Simulation summary

rev-vdW-DF2 gives Hf2TiS3Se3 [Cm, monoclinic] a cell volume per atom of 22.4 Å^3/atom.
hybrid DFT (HSE06) predicts that the (111) face of vacancy-ordered double perovskite Rb2TiCl6 [Fm-3m, cubic] (17.7 Å film) has a computed direct band gap of 3.567 eV.
DFT (r2SCAN) predicts that the (010) face of Nb2Cr2CN [P21/m, monoclinic] (6.1 Å film) has a N(E) within ~0.2 eV of EF of 0.652 states/eV per atom.
optB88-vdW predicts that BiSbSeTe2 [R3m, rhombohedral] has a cell volume per atom of 33.7 Å^3/atom.
In experiments on Al (Fm-3m), the mean surface energy is 1.14 J/m² (at 23-32% of melting temperature, possibly oxidized surface, void annealing). DFT (PBE) gives the (10-10) face of hcp Al (4.9 Å film) a surface energy σ of 0.75 J/m^2.
DFT (PBEsol) predicts that a (10-10) film of NbN (about 10 Å thick) has a cell parameter a of 2.958 angstrom, a lattice parameter b of 5.504 angstrom, a ⟨dNN⟩ of 2.150 angstrom and a thickness d from the bottommost to the topmost atom of 9.010 angstrom.
DFT (PBEsol) gives the (11-20) face of HgCd2S2Se [P3m1, trigonal] (8.4 Å film) an E_vac − E_VBM of 5.72 eV.
MS2 predicts that the (100) face of trirutile MgSb2O6 (7.1 Å film) (remark: doubtful: it includes the strain energy of another functional's geometry) has a surface energy σ of 1.42 J/m^2.
DFT (PBEsol) predicts that the point defect Mn_Cd (site 1 of 5) in ordered CdSe0.2Te0.8 [Cm, monoclinic] (1 in 15) has a cell parameter a of 7.843 angstrom, a lattice parameter b of 4.528 angstrom, a lattice constant c of 18.62 angstrom, a ⟨d⟩ from the doped site to its 4 NNs of 2.615 angstrom and a ΔV_atom/V_atom of -1.015 %.
DFT (PBEsol) predicts that the (010) surface of orthorhombic CsPbBr3 [Pnma] (6.8 Å film) has a surface energy σ of 0.19 J/m^2.
DFT (PBE) predicts that AgCuIn4 [I422, tetragonal] has a N(E) within ~0.2 eV of EF of 0.377 states/eV per atom.
DFT (PBE) gives the (11-20) surface of NaCuCl2 [P3m1] (8.1 Å film) a computed energy band gap of 2.05 eV.
PBE+D3(BJ) predicts that a sheet of ordered In0.5Ga0.5S [R3m, rhombohedral] (4 layers) (remark: doubtful) has a hole effective mass (harmonic mean over directions) of 3.539 m₀.
DFT (PBEsol) gives TiMoCu2 [Pmn21, orthorhombic] (remark: doubtful: it includes the strain energy of another functional's geometry) a heat of formation of 0.16 eV per atom.
DFT (PBEsol) gives the (100) face of ordered W0.5Mo0.5 [Cmmm, orthorhombic] (6.3 Å film) (remark: doubtful: it includes the strain energy of another functional's geometry) a surface energy σ of 3.99 J/m^2.
HSE06@PBE predicts that the (111) face of vacancy-ordered double perovskite Cs2SnBr6 [Fm-3m, cubic] (12.5 Å film) has a computed energy band gap of 2.63 eV.